Calculated properties

| formula | symmetry | case | theory | remark | result |
|---|---|---|---|---|---|
| amorphous In-Zn oxide (In:Zn = 2:1) | - | O atom (bonded to 2 In and 1 Zn at 1.99 to 2.18 Å), defect-free, quenched sample 8 | LAK on r2SCAN geometries | such values missed their lab check; a learned potential made the glass | NQCC C_Q for ¹⁷O 2.90 MHz |
| β-gallium oxide | C2/m | ($\mathrm{In_{Ga}}$ + $\mathrm{Zr_{Ga}}$) complex, charge +1, on the Ga site with 6 O at 1.94 to 2.07 Å, atom: In with 6 O at 2.06 to 2.23 Å, part of the defect | HSE06 ΔSCF on r2SCAN geometries | such values missed their lab check, which had only other elements | In 3d core-level binding energy shift relative to substitutional In on the Ga site in charge state 0 0.42 eV |
| H interstitial in amorphous Ga-Zn-O (Ga:Zn = 1:1) | - | 162-atom cell, configuration 5, Fermi energy at the conduction band edge, ½H$_{2}$ reference | HISS | a learned potential made the glass; the activation energy is too high, to judge by measurements | sum of the lowest formation energy and the long-range migration barrier, charge +1 1.13 eV |
| ligand-exchange pathway from Al(CH$_{3}$)$_{2}$Cl + BCl$_{3}$ to Al(CH$_{3}$)Cl$_{2}$ + BCl$_{2}$CH$_{3}$ in the gas phase | - | - | transition-state theory with Eckart tunneling on CCSD(T)//ωB97X-D3(BJ) | not checked against measurements | log10 of the bimolecular rate constant in cm³/(molecule·s) at 100 °C (high-pressure limit) -17.8; log10 of the bimolecular rate constant in cm³/(molecule·s) at 200 °C (high-pressure limit) -17.2; log10 of the bimolecular rate constant in cm³/(molecule·s) at 300 °C (high-pressure limit) -16.7; log10 of the bimolecular rate constant in cm³/(molecule·s) at 400 °C (high-pressure limit) -16.4 |
| uncoated RuAl(110) substrate | - | ordered monolayer of the phosphonic acid C6H7O3P (R-PO(OH)2 → RPO3H* + ½ H2, R = phenyl), 3.19 molecules/nm², 2 per cell | rev-vdW-DF2 | r2SCAN+rVV10's magnetism here may be an artefact; a ring has leant over, and binds through its carbons | average number of bonds formed with the substrate 6.5 per molecule; bond length ⟨r(O_mol–Al_surf)⟩ 1.87 angstrom; bond length ⟨r(C_mol–Ru_surf)⟩ 2.27 angstrom; bond length ⟨r(C_mol–Al_surf)⟩ 2.31 angstrom; d(O_mol–Ru_surf) 2.32 angstrom |
| amorphous In-Ga-Zn oxide (In:Ga:Zn = 2:1:3) | - | O atom (of a hydroxyl; neighbours Zn at 2.03 Å (which has 4 O), In at 2.16 Å (5 O), In at 2.41 Å (6 O); H at 1.019 Å; 1.02 Å from the defect) at interstitial H (charge +1; as a hydroxyl; nearest metals Zn at 2.4 Å, Zn at 2.4 Å, In at 2.7 Å, In at 2.8 Å and In at 2.8 Å), 1 eV broadening, energy scale calibrated to ZnO's measured peak | r2SCAN with a full core hole | not checked against measurements; a learned potential made the glass | oxygen K-edge photoabsorption cross section at peak 1 of 2 0.83 Mb; σ$_{abs}$ at O K-edge peak 2 of 2 1.54 Mb |
| β-Si$_{3}$N$_{4}$(0001) with surface densities of 6.0 NH$_{2}$/nm² and 6.0 NH/nm² | - | etch step (*N)2(*NH)Si(NH2) + HF(g) → (*N)(*NH)SiF(NH2) + *NH (HF breaking the Si-N back bond (to *N)), cell area 1.50 nm² | ωB97M-V//r2SCAN+rVV10 with a CCSD(T) cluster correction | r2SCAN+rVV10 missed its lab check on barriers; a higher saddle may lie on the way | reverse activation energy 1.26 eV |
| bare MgO(100) | - | one impact of a neutral 25 eV Ar atom, incident along the normal, on a line that passes 0.62 Å from O at the top and 1.48 Å from Mg at the top, slab at 0 K, depths below the host's highest atom, negative above it | r2SCAN molecular dynamics | one trajectory, not a mean | depth z of the projectile 1.2 fs into the simulation -3.77 angstrom; depth z of the projectile 7.1 fs into the simulation -3.12 angstrom; depth z of the projectile 13 fs into the simulation -2.47 angstrom; depth z of the projectile 19.1 fs into the simulation -1.82 angstrom; depth z of the projectile 26.1 fs into the simulation -1.19 angstrom; depth z of the projectile 42.1 fs into the simulation -0.52 angstrom |